Formula	Symmetry	Functional	Average linear thermal expansion coefficient at 300 K (HSE06, full QHA) [ppm/K]
Mg3ZnSe4	P-43m	fully quasi-harmonic phonons in HSE06 (with r2SCAN's k-mesh correction)	6.7
BeZnSn2As4	I-42m, #121	fully quasi-harmonic phonons in HSE06 (with r2SCAN's k-mesh correction)	6.4